Calculated properties

Crystal; Symmetry; System; Functional; Remark; Result
Ti₂Co₃Al(1 0 0) surface; Cmmm; 8.2 Å film; PBEsol; -; "density of electronic states g(E) within roughly 0.2 eV on either side of the Fermi level 0.688 states/eV per atom; maximum local spin moment 0.000 μB"
TiNiAl₂(1 1 0) surface; P4/mmm; 6.0 Å film; MS1; -; density of electronic states g(E) within roughly 0.2 eV on either side of the Fermi level 0.904 states/eV per atom
Ti2VSn; P4/mmm; (110) surface, 4.7 Å film; HSE06; -; "density of electronic states g(E) within roughly 0.2 eV on either side of the Fermi level 0.319 states/eV per atom; spin polarisation of the electronic states near the Fermi level 6.79 %; maximum local spin moment 2.295 μB"
LaZn₂GaGe(1 0 0) surface; Imm2; 8.5 Å film; PBEsol; doubtful; density of electronic states g(E) within roughly 0.2 eV on either side of the Fermi level 0.466 states/eV per atom
Sc₄Ru₂ZnGa; R-3m; -; r2SCAN+rVV10; -; density of electronic states g(E) within roughly 0.2 eV on either side of the Fermi level 0.522 states/eV per atom
TiAu₂; I4/mmm; -; HSE06; -; "density of electronic states g(E) within roughly 0.2 eV on either side of the Fermi level 0.318 states/eV per atom; spin polarisation of the electronic states near the Fermi level 33.42 %; maximum local spin moment 0.706 μB"
MgZr3Pt2PdAl2; Amm2; (010) surface, 6.2 Å film; r2SCAN; doubtful; density of electronic states g(E) within roughly 0.2 eV on either side of the Fermi level 0.981 states/eV per atom
ZrAgAl(11-20) surface; P6₃/mmc; 6.8 Å film; HSE06; -; density of electronic states g(E) within roughly 0.2 eV on either side of the Fermi level 0.787 states/eV per atom
TiVWMn(1 1 0) surface; F-43m; 10.6 Å film; PBEsol; -; density of electronic states g(E) within roughly 0.2 eV on either side of the Fermi level 1.169 states/eV per atom
Hf2NiGeSi; C2/m; (010) surface, 3.9 Å film; PBEsol; -; density of electronic states g(E) within roughly 0.2 eV on either side of the Fermi level 0.821 states/eV per atom
ZrBi; P4/nmm; (001) surface, 6.3 Å film; r2SCAN; -; density of electronic states g(E) within roughly 0.2 eV on either side of the Fermi level 0.713 states/eV per atom
Ti₂Pt₃Zn₂(0001) surface; R-3m; 13.2 Å film; r2SCAN; -; density of electronic states g(E) within roughly 0.2 eV on either side of the Fermi level 0.424 states/eV per atom